DFT results

At the GGA-PBE level, a sheet of InSbTe3 (+3.2% biaxial strain in its plane) (remark: doubtful) shows a VBM depth below vacuum of 5.42 eV. At the revPBE+D3(BJ) level, RbBe2BO3F2 (R32) (remark: doubtful: it includes the strain energy of another functional's geometry) shows a formation energy per atom of -2.77 eV/atom. According to GGA-PBE, KNaTa2O6 (P4/mmm) has a second-order elastic constant C33 of 428.9 GPa and a second-order elastic constant C44 of 82.66 GPa. According to PET-OMAD-S (machine-learned potential), rhombohedral CdZnAsI (R3m) (-3% biaxial strain in the (0001) plane) has a strain energy of 18.51 meV atom⁻¹ and a ⟨σ_∥⟩ (tension positive) of -3.429 GPa.